DFT results

## BaTa₂P₂ in I4/mmm
HSE results
computed band gap: 0.00 eV

## KGeH₃ in P2₁/m
GGA-PBEsol results
elastic Debye temperature: 245.0 K

## RbLi₅Bi₂ in P3m1
SG4 results
lowest optical phonon at the zone centre (negative if imaginary): 26.97 cm⁻¹

## BClBrI in P21/m, at 3 GPa
r2SCAN+D3(BJ) results
lowest optical phonon at the zone centre (negative if imaginary): 40.12 cm⁻¹

## In₅NP₃As in Imm2, under uniaxial strain of -1% in the [100] direction
r2SCAN+D3(BJ) results
volume: 23.4 Å³/atom

## LaNi₄In in F-43m
HSE results
Poisson's ratio (Hill average): 0.379
longitudinal speed of sound in a polycrystal: 4.359 km/s
transverse speed of sound in a polycrystal: 1.926 km/s
elastic Debye temperature: 261.4 K

## BiVO4 in C2/m
LDA+U results
electron effective mass: 1.87 m_e

## WCoPt in Imm2
HSE results
bulk modulus: 310 GPa